Compound	Space group	System	Theory	Remark	Result
bare Rh(111)	-	N atom (bonded to 2 C and Si, and to Rh of the surface; one of 2 alike) of intact adsorbed SiH(NMe2)3, coverage 1.01 per nm²	RPBE ΔSCF on r2SCAN+rVV10 geometries	its lab check passed, but had no case like this; partly dissociated, with a bond stretched by over 18%; at best metastable, as a reacted form is lower	N 1s XPS peak position on a Fermi-referenced binding-energy scale calibrated with one measured line 398.24 eV
SiH₃Cl on the Si-terminated PtSi(011) surface (axes b < a < c)	-	-	detailed balance with unit sticking on rev-vdW-DF2	this method missed its lab check on binding energies	log10 k_des (s⁻¹) at 200 °C 12.1; log10 k_des (s⁻¹) at 300 °C 12.5; log10 k_des (s⁻¹) at 400 °C 12.7
B2 ScAg	Pm3̄m, no. 221	-	TASK	not checked against measurements	product of bulk resistivity and electron mean free path, ρ₀λ, for constant mean free path 9.70 ×10⁻¹⁶ Ω m²
gas-phase reaction NiCp2 → NiCp + Cp	-	-	a collision-limit estimate on ωB97M(2)//PBE0-D3(BJ)	not checked against measurements	log₁₀ of the upper-bound high-pressure-limit rate coefficient in s⁻¹ at 200 °C -19.9; log₁₀ of the upper-bound high-pressure-limit rate coefficient in s⁻¹ at 300 °C -12.9; log₁₀ of the upper-bound high-pressure-limit rate coefficient in s⁻¹ at 400 °C -8.0